gaseous InH3(AsH3), name: (arsine)trihydridoindium by ωB97X-D3(BJ) -> Hirshfeld charge on the In atom 0.25 e, Hirshfeld charge on each lone H on the central In -0.16 e, Hirshfeld charge on the arsine ligand 0.24 e
gaseous In(MeCp)Me2, name: dimethyl(methylcyclopentadienyl)indium by ωB97X-D3(BJ) -> Hirshfeld charge on the In atom 0.58 e, Hirshfeld charge on the methylcyclopentadienyl ligand -0.23 e, least positive Hirshfeld charge on one methyl ligand -0.18 e, most positive Hirshfeld charge on one methyl ligand -0.17 e
gaseous InMe2(NHtBu)⁺, doublet, cation of: (tert-butylamido)dimethylindium by ωB97X-D3(BJ) -> Hirshfeld charge on the In atom 0.72 e, Hirshfeld charge on each methyl ligand -0.06 e, Hirshfeld charge on the tert-butylamido ligand 0.41 e, Hirshfeld spin population on the In atom 0.02, Hirshfeld spin population on each methyl ligand 0.01, Hirshfeld spin population on the tert-butylamido ligand 0.96
gaseous In(O)H⁻, doublet, anion of: hydridooxoindium by ωB97X-D3(BJ) -> Hirshfeld charge on the In atom -0.07 e, Hirshfeld charge on the O atom -0.70 e, Hirshfeld charge on the H atom -0.23 e, Hirshfeld spin population on the In atom 0.55, Hirshfeld spin population on the O atom 0.31, Hirshfeld spin population on the H atom 0.14